Calculated properties

Compound	Case	Theory	Remark	d_O-C [Å]	z coordinate relative to the highest non-hydrogen atom of the slab without adsorbate [Å]
bare Ge(100) in the p(2×2) buckled-dimer reconstruction	O atom (in CO; bonded to C) of reacted W(CO)6 (split into C5O5W (on Ge) and CO (on Ge)), coverage = 0.78/nm2	r²SCAN+rVV10	other products may be lower	1.14	1.7